ordered CdGe0.5Si0.5As2 (space group I-4); G₀W₀@HSE06 with spin-orbit coupling; E_inv (G0W0, negative for inverted bands) 1.15 eV; energy margin of the topological classification (G0W0) 1.15 eV